First-principles data

LAK on r2SCAN geometries run on amorphous In-Ga-Zn oxide (In:Ga:Zn = 2:1:3), 12 Ga atoms, defect-free, quenched sample 5 (remark: such values missed their lab check; a learned potential made the glass) finished: mean size of the quadrupole coupling C_Q of ⁷¹Ga (over all) = 16.8 MHz, mean size of the quadrupole coupling C_Q of ⁷¹Ga (over the 9 bonded to 4 O) = 16.5 MHz, mean size of the quadrupole coupling C_Q of ⁷¹Ga (over the 3 bonded to 5 O) = 17.4 MHz
LAK on r2SCAN geometries run on In-Ga-O in the amorphous phase (In:Ga at. ratio 1:1), 36 Ga atoms, defect-free, quenched sample 6 (remark: such values missed their lab check; a learned potential made the glass) finished: mean size of the quadrupole coupling C_Q of ⁷¹Ga (over all) = 17.7 MHz, mean size of the quadrupole coupling C_Q of ⁷¹Ga (over the 17 bonded to 4 O) = 17.0 MHz, mean size of the quadrupole coupling C_Q of ⁷¹Ga (over the 17 bonded to 5 O) = 18.1 MHz
LAK on r2SCAN geometries run on amorphous indium gallium zinc oxide with an atomic ratio of In:Ga:Zn = 1:3:2, 36 Ga atoms, defect-free, quenched sample 6 (remark: such values missed their lab check; a learned potential made the glass) finished: mean size of the quadrupole coupling C_Q of ⁷¹Ga (over all) = 16.2 MHz, mean size of the quadrupole coupling C_Q of ⁷¹Ga (over the 26 bonded to 4 O) = 16.7 MHz, mean size of the quadrupole coupling C_Q of ⁷¹Ga (over the 10 bonded to 5 O) = 15.0 MHz